{"formula": "orthorhombic Sc3Co2Si3", "sg": "Cmcm", "case": "zinc-for-silicon substitution (next to 3 Co, 5 Sc and 1 Si), 1 in 18", "xc": "r2SCAN", "energy of substitution [eV]": 1.5}
{"formula": "trigonal ordered K1.5Na1.5Bi (11-20)", "sg": "P3m1", "case": "5.6 Å film", "xc": "HSE06", "theoretical Eg [eV]": 0.6}